DFT results

| formula | space group | case | functional | calculated band gap [eV] |
|---|---|---|---|---|
| ScNiAl2 | Cmcm | (001) surface, 6.6 Å film | HSE06 | 0.00 |
| TiTaSb | I4/mmm | (100) surface, 6.0 Å film | HSE06 | 0.00 |
| Sc6IrCo5 | Cmmm | (010) surface, 13.1 Å film | HSE06 | 0.00 |
| Be4Sn4P4BiSb3 | P1 | - | HSE06 | 0.57 |